Compound; Space group; Functional; Result
Zr3CoIn; C2/m, monoclinic; DFT-r2SCAN; "⟨V_Bader⟩(Zr) 18.7 Å^3; ⟨V_Bader⟩(Co) 20.2 Å^3; ⟨V_Bader⟩(In) 25.8 Å^3"
Na4USe5; I4/m, tetragonal; r2SCAN+rVV10; "⟨V_Bader⟩(Na) 9.3 Å^3; ⟨V_Bader⟩(U) 19.1 Å^3; ⟨V_Bader⟩(Se) 38.0 Å^3"